First-principles data

clean W(110), reaction Ru(EtCp)2 → C14H17Ru* + H* (by C-H scission; Ru(EtCp)2 = bis(ethylcyclopentadienyl)ruthenium) at a full inhibitor layer of bis(dimethylamino)dimethylsilane (bound by SiMe2(NMe2)2 → SiC4H12N* + C2H6N*; 1.3 per nm²), less one molecule per cell,, lateral cell area 1.48 nm², under 10 Pa of gas / transition-state theory on rev-vdW-DF2//r2SCAN+rVV10 (remark: not checked against measurements; with estimated vibrations) / Arrhenius activation energy of the reaction from the adsorbed state at 250 °C 0.59 eV / decadic logarithm of the rate coefficient in s⁻¹ for reaction out of the adsorbed state at 250 °C 7.4 / lg(k_rev/s⁻¹), T = 250 °C 4.4 / decadic logarithm of the reaction probability per incident molecule at 250 °C 0.0
clean Cu(111), F atom (bonded to Hf; one of 2 alike) of intact adsorbed HfF4, adsorbed at an areal density of 1.14/nm² / PBEsol ΔSCF on r2SCAN+rVV10 geometries (remark: not checked against measurements) / F 1s binding energy plus the adsorbate-free surface's work function minus the 1s binding energy of F bonded to Hf in gaseous HfF4 -2.98 eV